rev-vdW-DF2//r2SCAN+rVV10 predicts that the reaction H(g) + CH3* → CH2* + H2(g) (abstraction by a radical) at a surface Si atom on 2×1-reconstructed 3C-SiC(001) surface, otherwise fully H-terminated (H on an adjacent Si, 1.52 nm² surface cell) (remark: not checked against measurements; the surface has already gained unpaired spins) has an adsorption energy before reaction (negative if bound) of -0.74 eV.
HSE06-D3(BJ)//r2SCAN+rVV10 with a ωB97M-V cluster correction predicts that the reaction Si-H* + SiH2(NEt2)2 → Si-NEt2* + SiH3(NEt2) (ligand's swap with surface hydrogen) on Si(100)-2×1 slab with the dangling bond of every dimer atom saturated by one H (lateral cell size 1.18 nm²) (remark: not checked against measurements) has an adsorption energy before reaction (negative if bound) of -0.75 eV, a reaction energy (from the separated reactants to the separated products) of 0.05 eV, a reaction energy (from the separated reactants to the adsorbed products, before desorption) of -0.52 eV and a desorption energy of the gaseous product of 0.57 eV.